Simulation summary

1. Cs₁₅Bi(PO₄)₄Se₄ in P1: DFT-r2SCAN net magnetization 0.0 μB per atom
2. RaAg₂Au₄ in Pnma: DFT-r2SCAN net magnetization 0.0 μB per atom
3. NaCr₂W₂OF₁₁ in C2: r2SCAN+U net magnetization 0.0 μB per atom
4. NiB in Cmcm: r2SCAN+rVV10 net magnetization 0.0 μB per atom